Calculated properties

NH₂(ads) on O-precovered Ru(101̄5) with an O areal density of 8.9 × 10^14 cm⁻², simulation cell of 1.35 nm² in the surface plane by RPBE//rev-vdW-DF2 (remark: the same calculation in rev-vdW-DF2 missed its lab check on clean surfaces; the layer rearranges into a higher form than its reference, and a lower one may exist; the search may have missed a lower arrangement of the layer) => E_f (vs. NH₃(g), H₂(g)) -0.51 eV, shift in adsorption energy vs. the clean surface (positive if weaker) 0.32 eV